Simulation summary

Crystal, Symmetry, System, Theory, Result
NbTaLiKO6, C2, -, DFT (PBE), mean distance from the K site to its 7 nearest neighbours 2.812 Å
ordered Si3.5Ge1.5C2, R3m, external pressure of 3 GPa, AM05, calculated band gap 0.0 eV